Calculated properties

## TiSi (Pnma, #62), Mn impurity, Δμ<sub>i</sub> ≤ 0 and vacancy E<sub>f</sub> ≥ 0 as the only bounds on the rich limits, no limits from other compounds
PBEsol on r²SCAN geometries results
remark: the same calculation in r2SCAN missed its lab check
equilibrium activation energy for diffusion by the Ti vacancy mechanism, relative to its most stable site (Ti-rich limit): 7.83 eV
equilibrium E<sub>a</sub> for Ti-vacancy-assisted diffusion from the ground-state site, Si-rich: 4.67 eV

## Ti<sub>5</sub>Si<sub>3</sub> (P6<sub>3</sub>/mcm, #193), Os impurity, Δμ<sub>i</sub> ≤ 0 and vacancy E<sub>f</sub> ≥ 0 as the only bounds on the rich limits, no limits from other compounds
optB86b-vdW on r²SCAN geometries results
remark: the same calculation in r2SCAN missed its lab check
equilibrium activation energy for diffusion by the Ti vacancy mechanism, relative to its most stable site (Ti-rich limit): 6.34 eV
equilibrium E<sub>a</sub> for Ti-vacancy-assisted diffusion from the ground-state site, Si-rich: 4.53 eV